When Ag3BO3 (space group R32) is calculated with r2SCAN meta-GGA, the CIE L* is 50, the CIE a* is 4, the colour coordinate b* is 3 and the CIELAB chroma C* is 5. When AuTl3O6 (space group P-1) is calculated with r2SCAN meta-GGA, the CIE L* is 59, the CIE a* is 0.00, the colour coordinate b* is -1 and the CIELAB chroma C* is 1. We ran r2SCAN meta-GGA on Rh2NiSr4C5 (space group C2/m) and found that its CIE L* is 65, its CIE a* is 1, its colour coordinate b* is 2 and its CIELAB chroma C* is 2. We ran r2SCAN meta-GGA on Al5Cu6 (space group Cmmm) and found that its CIE L* is 86, its CIE a* is -3, its colour coordinate b* is -1 and its CIELAB chroma C* is 3. When Ga3Au2Sc3 (space group P-62m) is calculated with r2SCAN meta-GGA, the CIE L* is 78, the CIE a* is 0.00, the colour coordinate b* is 5 and the CIELAB chroma C* is 6. We ran r2SCAN meta-GGA on CaTi2N3 (space group Immm) and found that its CIE L* is 58, its CIE a* is 2, its colour coordinate b* is -2 and its CIELAB chroma C* is 2. When Zn4Pd2Sr (space group P42/mnm) is calculated with r2SCAN meta-GGA, the CIE L* is 81, the CIE a* is -1, the colour coordinate b* is 8 and the CIELAB chroma C* is 8. When Zn5Ag4Sr2 (space group Fmmm) is calculated with r2SCAN meta-GGA, the CIE L* is 85, the CIE a* is 0.00, the colour coordinate b* is 3 and the CIELAB chroma C* is 3.